First-principles data

Formula	Symmetry	Case	Theory	Remark	E(0/-1) - E$_{VBM}$ [eV]	E$_{CBM}$ - E(0/-1) [eV]
rhombohedral Sb2Te3	R-3m	Sn on Sb's site	r2SCAN+rVV10 with HSE06 band edges + a hydrogenic model with r2SCAN's band mass	an unsure finite-size correction; spin-orbit coupling matters here, and is left out; this method missed its lab check	0.00	0.43